Simulation summary

Calculations on the Fe_Al defect in sapphire (Al2O3) (q = +1, S = 1, approximate C1 symmetry) with HSE06 yield a net unpaired spin on all aluminum atoms combined of 0.02 electrons, a net unpaired spin on all iron atoms combined of 2.01 electrons and a net unpaired spin on all oxygen atoms combined of -0.03 electrons. Calculations on the V_Al defect in 2H-AlN (0 charge state, S = 3/2, near-C3v symmetry) with HSE06 yield a net unpaired spin on all aluminum atoms combined of 0.01 electrons and a net unpaired spin on all nitrogen atoms combined of 2.99 electrons.